According to DFT (r2SCAN), Au1 Ga1 La2 (space group P21/m, monoclinic) has a L* of 80, a CIELAB a* (+ red, − green) of -4, a CIELAB b* (+ yellow, − blue) of 7 and a CIELAB chroma C* of 8. At the DFT (r2SCAN) level, Ag1 Au2 Y3 (space group P4/mmm, tetragonal) shows a L* of 69, a CIELAB a* (+ red, − green) of 9, a CIELAB b* (+ yellow, − blue) of 15 and a CIELAB chroma C* of 17. At the DFT (r2SCAN) level, Ag1 Cu2 Mg1 (space group Pmmn, orthorhombic) shows a L* of 93, a CIELAB a* (+ red, − green) of 0.00, a CIELAB b* (+ yellow, − blue) of 14 and a CIELAB chroma C* of 14. According to DFT (r2SCAN), Ga2 Ru3 Zr1 (space group P4/mmm, tetragonal) has a L* of 73, a CIELAB a* (+ red, − green) of 1, a CIELAB b* (+ yellow, − blue) of -4 and a CIELAB chroma C* of 4. According to DFT (r2SCAN), Au5 Ge1 In2 (space group P1, triclinic) has a L* of 90, a CIELAB a* (+ red, − green) of 0.00, a CIELAB b* (+ yellow, − blue) of 4 and a CIELAB chroma C* of 4. At the DFT (r2SCAN) level, Ba1 Rh1 Zn2 (space group Cmcm, orthorhombic) shows a L* of 80, a CIELAB a* (+ red, − green) of -1, a CIELAB b* (+ yellow, − blue) of 3 and a CIELAB chroma C* of 3. At the DFT (r2SCAN) level, Pd2 Pt1 Ta1 (space group I-4m2, tetragonal) shows a L* of 77, a CIELAB a* (+ red, − green) of 1, a CIELAB b* (+ yellow, − blue) of -2 and a CIELAB chroma C* of 3. According to DFT (r2SCAN), Ti6Mo5Ni (space group Cmmm) has a L* of 79, a CIELAB a* (+ red, − green) of 3, a CIELAB b* (+ yellow, − blue) of 0.00 and a CIELAB chroma C* of 3. At the r²SCAN+rVV10 level, Hg2TeSe (space group I-42d) shows a L* of 67, a CIELAB a* (+ red, − green) of 0.00, a CIELAB b* (+ yellow, − blue) of 7 and a CIELAB chroma C* of 7. According to DFT (r2SCAN), Hf1 Ni1 Ru1 Zn1 (space group Pmmm, orthorhombic) has a L* of 80, a CIELAB a* (+ red, − green) of -1, a CIELAB b* (+ yellow, − blue) of 6 and a CIELAB chroma C* of 6. At the DFT (r2SCAN) level, Ca6 Pd1 Zn5 (space group Cmmm, orthorhombic) shows a L* of 74, a CIELAB a* (+ red, − green) of 9, a CIELAB b* (+ yellow, − blue) of 1 and a CIELAB chroma C* of 9. At the DFT (r2SCAN) level, Al9 La1 Pt2 (space group I41/amd, tetragonal) shows a L* of 84, a CIELAB a* (+ red, − green) of 0.00, a CIELAB b* (+ yellow, − blue) of 1 and a CIELAB chroma C* of 2. At the DFT (r2SCAN) level, Au1 Pt5 Y6 (space group Cmmm, orthorhombic) shows a L* of 73, a CIELAB a* (+ red, − green) of -2, a CIELAB b* (+ yellow, − blue) of 18 and a CIELAB chroma C* of 18. According to DFT (r2SCAN), ZrRuPdGa (space group I-4m2) has a L* of 77, a CIELAB a* (+ red, − green) of -2, a CIELAB b* (+ yellow, − blue) of 2 and a CIELAB chroma C* of 3. At the DFT (r2SCAN) level, Ba2NiRhIn4 (space group Amm2) shows a L* of 73, a CIELAB a* (+ red, − green) of 6, a CIELAB b* (+ yellow, − blue) of -1 and a CIELAB chroma C* of 6. According to r²SCAN+rVV10, La6 P5 S1 (space group C2/m, monoclinic) has a L* of 62, a CIELAB a* (+ red, − green) of 1, a CIELAB b* (+ yellow, − blue) of 3 and a CIELAB chroma C* of 3.